Task: estimate the GGA-PBEsol result for Ba4TlIn3Sb4 (Cm).
Answer: reciprocal of the direction-averaged inverse hole effective mass 0.310 m_0, G_VRH 18.62 GPa, VRH-averaged elastic modulus E 46.97 GPa, max. Γ phonon freq. (computed cell) 132.6 cm-1, mixing energy relative to BaTlSb and BaInSb in the P63mc structure 1.335 meV/atom and Poisson's ratio (Hill) 0.261

Q: What does PET-OMat-S (machine-learned potential) give for RhCuAs (F-43m)?
A: The average volume per atom is 15.6 Å³ per atom.

Task: estimate the MVS result for CaSr3S4 (P4/mmm) (-1.5% biaxial strain in the (100) plane).
Answer: calculated bandgap energy 3.00 eV

Q: What does r²SCAN give for Zn2BC2 (I4/mmm)?
A: The calculated bandgap energy is 0.00 eV.